Computed values

When a (0 0 1)-oriented surface of SnOS in #198 (11.5 Å film) is calculated with HSEsol, the computed bandgap energy is 1.95 eV.

We ran DFT-PBEsol on the (110) surface of BN in F-43m (7.7 Å film) and found that its computed bandgap energy is 2.34 eV. Experimentally, bulk BN (cubic, F-43m) has a band gap of 6.4 eV.

When a (1 0 0)-oriented surface of BaClBr in #129 (7.4 Å film) is calculated with SCAN, the computed bandgap energy is 5.27 eV.

We ran PBE+D4 on the (010) surface of CuGaAsCl in Cc (3.9 Å film) and found that its computed bandgap energy is 2.18 eV.

We ran HSE06@PBE on InGaAlN₃ in #4 and found that its computed bandgap energy is 2.86 eV.

When a sheet of CrAsS₄ is calculated with DFT-PBEsol (remark: not the ground state), the computed bandgap energy is 0.00 eV.

When 2H-ZnS is calculated with DFT-PBEsol, the computed bandgap energy is 2.15 eV. In experiments on it, the band gap is 3.91 eV (2H, 2 K, gap at Gamma).

When a (0 1 0)-oriented surface of RuVO₄ in #14 (7.2 Å film) is calculated with DFT-PBEsol, the computed bandgap energy is 0.00 eV.